Simulation summary

DFT-r2SCAN run on a Σ5(310) grain boundary in Cu, second form finished: grain boundary energy = 1.279 J/m2, grain boundary expansion = 0.283 Å, specific grain boundary resistance = 0.206 fΩ m²
DFT-r2SCAN run on Mo Σ27(552) grain boundary finished: grain boundary energy = 2.264 J/m2, grain boundary expansion = 0.291 Å, specific grain boundary resistance = 0.682 fΩ m²
r²SCAN (on a learned potential's structure, mesh ang: 32) run on Ru bicrystal boundary on (11-21) finished: grain boundary energy = 1.03 J/m2
DFT-r2SCAN run on second structure of the Σ13(320) grain boundary in W finished: grain boundary energy = 2.806 J/m2, grain boundary expansion = 0.308 Å